First-principles data

Q: What does MS-B86bl give for Ag1 Mg3 Y4 [No. 123] (-1.5% biaxial strain in the (110) plane, other dimensions held)?
A: The density of states within about 0.2 eV of the Fermi level is 0.982 states/eV per atom.

Task: estimate the GGA-PBEsol result for Co2 Fe1 N1 Pt1 [No. 123].
Answer: lowest optical phonon at the zone centre (negative if imaginary) 111.7 cm⁻¹